## NpOAt (P4/nmm)
r2SCAN+rVV10 results
NN Np–O separation: 2.34 Å
NN Np–At separation: 3.49 Å

## Zn8Se7S (F-43m)
r²SCAN results
NN Zn–S separation: 2.37 Å
NN Zn–Se separation: 2.44 Å